Calculated properties

* ScHfZn4 (P4/mmm): PET-MAD-S 1.6 (machine-learned potential) lowest zone-center optical phonon frequency (negative if imaginary) 83.40 1/cm
* HfO2 (Pca21), +1.2% shear strain between [100] and [010]: PBEsol lowest zone-center optical phonon frequency (negative if imaginary) 119.6 1/cm, average high-frequency dielectric constant 5.133, long-wavelength index of refraction (isotropic average) 2.266 [expt.: unstrained HfO2 (phase not stated): electronic permittivity = 4 (from refractive index squared), refractive index = 1.95 (infrared)]
* In3Nb2HfTi6 (Cmmm), +2.4% (001) biaxial strain, out-of-plane dimension fixed: PBEsol lowest zone-center optical phonon frequency (negative if imaginary) 39.91 1/cm
* Ba2CN2BrI (Cm): PBEsol lowest zone-center optical phonon frequency (negative if imaginary) 48.11 1/cm, average high-frequency dielectric constant 3.659, long-wavelength index of refraction (isotropic average) 1.913
* BaNa4P2 (R-3m): HSE06 lowest zone-center optical phonon frequency (negative if imaginary) 65.93 1/cm
* Pd2PtMg (P4/mmm), (001) in-plane biaxial strain of -1%: HSE12s lowest zone-center optical phonon frequency (negative if imaginary) 124.6 1/cm
* Ni2Nb (Immm): r2SCAN lowest zone-center optical phonon frequency (negative if imaginary) 169.6 1/cm
* ZrSc3Sb2 (P-4m2): PBEsol lowest zone-center optical phonon frequency (negative if imaginary) 89.79 1/cm, phonon-limited in-plane resistivity ρ_ab at 300 K 35.54 μΩ·cm, phonon-limited resistivity along the c axis at 300 K 104.3 μΩ·cm, λ_ep 0.292, electron mean free path λ (300 K) 4.404 nm